Simulation summary

Calculations on KNa₁₁Al₄F₂₄ [#146] with r2SCAN, of the electrons alone, at long wavelengths yield a birefringence of 0.000 and a refractive index of 1.354. With r2SCAN+rVV10, we obtain for the (001) surface of Zn4Al2Te5 [I41/amd] a work function of 4.48 eV. With r2SCANh, of the electrons alone, at long wavelengths, we obtain for SiC [P63/mmc] a birefringence of 0.122 and a refractive index of 2.758. Experimentally, SiC (moissanite, P63mc) has a size of the birefringence of 0.043 (synthetic). Experimentally, SiC (phase not stated) has a refractive index of 2.65 (powder). Calculations on AlAcO3 [Pm-3m] (temperature: 300) with Boltzmann equation in PET-MAD, on a structure that the potential relaxed and DFT didn't yield a share of the lattice thermal conductivity that is tunnelling between modes at 300 K by the Boltzmann equation in a learned potential of 2.23 %, a share of the heat-carrying phonons' scattering that is by four-phonon collisions at 300 K by the Boltzmann equation in a learned potential of 5.2 %, a free path beyond which half of the heat is carried at 300 K by the Boltzmann equation in a learned potential of 47.1 nm, a lattice thermal conductivity along a at 300 K by the Boltzmann equation in a learned potential of 16.53 W/(m K), a lattice thermal conductivity along b at 300 K by the Boltzmann equation in a learned potential of 16.53 W/(m K) and a lattice thermal conductivity along c at 300 K by the Boltzmann equation in a learned potential of 16.53 W/(m K). Calculations on Rb2TiAs2 [Ibam] with r2SCAN+rVV10 yield a density of 3.66 g/cm³, an energy above competing phases of -58 meV/atom and a cohesive energy of 3.34 eV/atom. With r2SCAN+U, with independent particles, we obtain for CoTaNb₂O₅ [#38] a film's extinction coefficient k at 365 nm of 1.58 and a film's refractive index n at 365 nm of 2.30. With r2SCAN, we obtain for Tm₅Pb₂Ge₂ [#64] a density of 10.10 g/cm³, an energy above competing phases of -7 meV/atom and a states at Fermi level of 0.34 per eV per atom. With r2SCAN, we obtain for Sc4AlO3 [P63/mmc] a ratio of the second-greatest to the greatest of the three principal plasma energies of 1, a share of sunlight that a flat surface absorbs of 33 %, a transmittance of daylight through a film 10 nm thick of 44 %, a plasmonic quality −ε1/ε2 at 633 nm of 1.16, a reflectance at 633 nm of 71 % and a contrast of the reflectance between polarisations at 633 nm of 7 points.